Formula  Space group  Case  Method  Result
SnInAu₂  Pm  Pm order with 100% unlike pairs  PET-OMat-S (machine-learned potential)  atomic volume 23.9 Å^3/atom
OsCsBr₆  R-3m  -  BLYP  largest on-site spin moment 1.868 Bohr magnetons